Computed values

At the r2SCAN level, the (131) facet of Ca₅MgO₆ (C2/m, monoclinic) (remark: with the H2O split) shows an Ead of H₂O on a metal(loid) cation of -1.25 eV and a cation-site adsorption energy of H₂O relative to that of NH₃ of -0.72 eV.
At the r2SCAN+U level, the (11-20) facet of Ca₄CoO₆ (R-3c, rhombohedral) (remark: with the H2O split) shows an Ead of H₂O on a metal(loid) cation of -1.73 eV and a cation-site adsorption energy of CO relative to that of H₂O of 1.32 eV.
At the r2SCAN level, the (001) facet of Ba₂O(SO₄) (C2/m, monoclinic) (remark: with the H2O split) shows an Ead of H₂O on a metal(loid) cation of -1.28 eV and a cation-site adsorption energy of H₂O relative to that of NH₃ of -0.62 eV.
At the r2SCAN+U level, the (01-1) surface of Li2NiW2O8 (P-1) (on: cation) shows an Ead of H₂O on a metal(loid) cation of -1.24 eV, an Ead of NH₃ on a metal(loid) cation of -1.08 eV and a cation-site adsorption energy of H₂O relative to that of NH₃ of -0.16 eV.
According to r2SCAN, the (100) facet of double perovskite strontium nickel molybdate (I4/m, tetragonal) (on: cation) (remark: with the H2O split) has an Ead of H₂O on a metal(loid) cation of -2.13 eV.
According to r2SCAN+U, the (112) facet of NdVO₃ (P2₁/m, monoclinic) (remark: with the H2O split) has an Ead of H₂O on a metal(loid) cation of -1.80 eV and a cation-site adsorption energy of H₂O relative to that of NH₃ of -0.53 eV.
At the r2SCAN+U level, the (110) surface of CaMoO3 (Pnma) (remark: with the H2O split) shows an Ead of H₂O on a metal(loid) cation of -1.88 eV and a cation-site adsorption energy of H₂O relative to that of NH₃ of -0.45 eV.
According to r2SCAN, the (001) facet of scheelite-type strontium tungstate has an Ead of H₂O on a metal(loid) cation of -0.81 eV, an Ead of NH₃ on a metal(loid) cation of -0.74 eV and a cation-site adsorption energy of H₂O relative to that of NH₃ of -0.07 eV.
According to r2SCAN, the (11-20) surface of ScGaO3 (P63cm) (remark: with the H2O split) has an Ead of H₂O on a metal(loid) cation of -1.38 eV and a cation-site adsorption energy of H₂O relative to that of NH₃ of -0.37 eV.
According to r2SCAN, the (010) facet of AgCdAsO₄ (Fdd2, orthorhombic) has an Ead of H₂O on a metal(loid) cation of -0.54 eV, an Ead of NH₃ on a metal(loid) cation of -0.89 eV and a cation-site adsorption energy of H₂O relative to that of NH₃ of 0.35 eV.
At the r2SCAN+U level, the (10-12) facet of MnAs₂O₆ (P-31m, trigonal) shows an Ead of H₂O on a metal(loid) cation of -0.91 eV, an Ead of CO on a metal(loid) cation of -0.50 eV and a cation-site adsorption energy of CO relative to that of H₂O of 0.41 eV.
At the r2SCAN+U level, the (001) facet of Rb₂MnV₂O₇ (P4₂/mnm, tetragonal) shows an Ead of H₂O on a metal(loid) cation of -0.86 eV, an Ead of NH₃ on a metal(loid) cation of -0.59 eV and a cation-site adsorption energy of H₂O relative to that of NH₃ of -0.27 eV.
According to r2SCAN, the (0001) facet of corundum-type gallium(III) oxide (remark: with the H2O split) has an Ead of H₂O on a metal(loid) cation of -1.25 eV and a cation-site adsorption energy of H₂O relative to that of NH₃ of 0.14 eV.
According to r2SCAN+U, the (121) surface of SmVO3 (Pnma) (remark: with the H2O split) has an Ead of H₂O on a metal(loid) cation of -1.82 eV and a cation-site adsorption energy of CO relative to that of H₂O of 0.92 eV.
At the r2SCAN+U level, the (110) surface of NaGe2VO6 (C2/c) shows an Ead of H₂O on a metal(loid) cation of -1.11 eV, an Ead of NH₃ on a metal(loid) cation of -1.17 eV and a cation-site adsorption energy of H₂O relative to that of NH₃ of 0.05 eV.
According to r2SCAN+U, the (110) facet of MgNiGe₂O₆ (C2/c, monoclinic) has an Ead of H₂O on a metal(loid) cation of -1.23 eV, an Ead of CO on a metal(loid) cation of -0.60 eV and a cation-site adsorption energy of CO relative to that of H₂O of 0.62 eV.
At the r2SCAN+U level, the (111) facet of spiroffite-type Co₂Te₃O₈ shows an Ead of H₂O on a metal(loid) cation of -0.91 eV, an Ead of NH₃ on a metal(loid) cation of -1.15 eV and a cation-site adsorption energy of H₂O relative to that of NH₃ of 0.24 eV.
According to r2SCAN+U, the (100) facet of nickel orthosilicate spinel (remark: with the H2O split) has an Ead of H₂O on a metal(loid) cation of -1.75 eV and a cation-site adsorption energy of H₂O relative to that of NH₃ of -0.30 eV.
At the r2SCAN+U level, the (110) surface of LiNiNbO4 (P4322) shows an Ead of H₂O on a metal(loid) cation of -0.80 eV, an Ead of CO on a metal(loid) cation of -0.50 eV and a cation-site adsorption energy of CO relative to that of H₂O of 0.30 eV.
According to r2SCAN+U, the (10-11) facet of lithium manganese borate (P-6, hexagonal) has an Ead of H₂O on a metal(loid) cation of -1.13 eV, an Ead of NH₃ on a metal(loid) cation of -1.18 eV and a cation-site adsorption energy of H₂O relative to that of NH₃ of 0.05 eV.
According to r2SCAN, the (001) facet of ditellurium pentoxide (P2₁, monoclinic) has an Ead of H₂O on a metal(loid) cation of -0.80 eV, an Ead of NH₃ on a metal(loid) cation of -0.81 eV and a cation-site adsorption energy of H₂O relative to that of NH₃ of 0.00 eV.
At the r2SCAN+U level, the (100) facet of NaV₂O₄ (C2/c, monoclinic) shows an Ead of H₂O on a metal(loid) cation of -1.02 eV, an Ead of NH₃ on a metal(loid) cation of -0.80 eV and a cation-site adsorption energy of H₂O relative to that of NH₃ of -0.22 eV.
According to r2SCAN, the (010) facet of NaCdAsO₄ (Pnma, orthorhombic) has an Ead of H₂O on a metal(loid) cation of -1.33 eV, an Ead of NH₃ on a metal(loid) cation of -0.90 eV and a cation-site adsorption energy of H₂O relative to that of NH₃ of -0.43 eV.
According to r2SCAN, the (100) surface of tetragonal BaO2 (I4/mmm) (on: cation) has an Ead of H₂O on a metal(loid) cation of -1.03 eV, an Ead of NH₃ on a metal(loid) cation of -0.72 eV and a cation-site adsorption energy of H₂O relative to that of NH₃ of -0.31 eV.
At the r2SCAN level, the (001) facet of Ba₃In₂O₆ (I4/mmm, tetragonal) (remark: with the H2O split) shows an Ead of H₂O on a metal(loid) cation of -1.28 eV and a cation-site adsorption energy of CO relative to that of H₂O of 1.03 eV.
According to r2SCAN+U, the (110) facet of alpha-MnMoO4-type chromium vanadate has an Ead of H₂O on a metal(loid) cation of -1.02 eV, an Ead of CO on a metal(loid) cation of -0.65 eV and a cation-site adsorption energy of CO relative to that of H₂O of 0.37 eV.
According to r2SCAN+U, the (100) facet of CuV₅O₁₂ (C2, monoclinic) has an Ead of H₂O on a metal(loid) cation of -0.60 eV, an Ead of NH₃ on a metal(loid) cation of -0.96 eV and a cation-site adsorption energy of H₂O relative to that of NH₃ of 0.36 eV.
According to r2SCAN+U, the (0001) facet of LiLa₂FeO₆ (R-3, rhombohedral) has an Ead of H₂O on a metal(loid) cation of -0.96 eV, an Ead of NH₃ on a metal(loid) cation of -0.76 eV and a cation-site adsorption energy of H₂O relative to that of NH₃ of -0.19 eV.
According to r2SCAN+U, the (11-20) surface of MnTiO3 (R3c) (remark: with the H2O split) has an Ead of H₂O on a metal(loid) cation of -1.33 eV and a cation-site adsorption energy of H₂O relative to that of NH₃ of -0.19 eV.
According to r2SCAN+U, the (01-1) facet of Ca₆Co₃RhO₁₂ (R-3, rhombohedral) (remark: with the H2O split) has an Ead of H₂O on a metal(loid) cation of -1.37 eV and a cation-site adsorption energy of CO relative to that of H₂O of 1.00 eV.
According to r2SCAN+U with 3 eV on V, the (011) facet of Al₂VO₅ (Cmcm, orthorhombic) (on: cation, u: V 3) has an Ead of H₂O on a metal(loid) cation of -1.28 eV, an Ead of NH₃ on a metal(loid) cation of -1.41 eV and a cation-site adsorption energy of H₂O relative to that of NH₃ of 0.12 eV.
At the r2SCAN level, the (001) facet of Ca₂HoTaO₆ (P2₁/c, monoclinic) (on: cation) (remark: with the H2O split) shows an Ead of H₂O on a metal(loid) cation of -2.06 eV and a cation-site adsorption energy of CO relative to that of H₂O of 1.62 eV.